DFT results

We ran ωB97X-D3(BJ) on the gas-phase silylation MoBr4 + SiH4 → Mo(SiH3)Br3 + HBr and found that its entropy of activation at 298 K and 1 bar relative to the separated reactants on the triplet path is -128.5 J/(mol K) and its ZPE(TS) − ZPE(separated reactants) for the triplet channel is -3.1 kJ mol⁻¹. We ran ωB97X-D3(BJ) on H + NbBr$_{5}$ → HBr + NbBr$_{4}$ (abstraction, gas phase) and found that its activation entropy ΔS‡ at 298 K and 1 bar for the doublet pathway from isolated reactants is -78.0 J/(mol K) and its change in zero-point energy on going from the free reactants to the doublet transition state is 2.7 kJ mol⁻¹.